Simulation summary

* decomposition of HCOOH* to HCOO* + H* on the (321) surface of molybdenum precovered with ethylbenzene at 1.2 molecules per square nanometer, 1.67 nm² cell, PhEt: ethylbenzene: harmonic transition-state theory on rev-vdW-DF2 (remark: this method missed its lab check on clean surfaces' barriers; any barrier to entering the layer is left out) log10 of the reaction probability per collision from the gas (300 °C, if the layer doesn't block it) 0.0
* the reaction Ru(C2H5)Cp(CO)2* → Ru(CH3CH)Cp(CO)2* + H* on Ru(10-15) precovered with 11.8 H per nm², 1.69 nm² cell: harmonic transition-state theory on RPBE//rev-vdW-DF2 (remark: may be too fast, as any rise to the separated fragments isn't counted) log10 of the reaction probability per collision from the gas (300 °C, if the layer doesn't block it) -12.3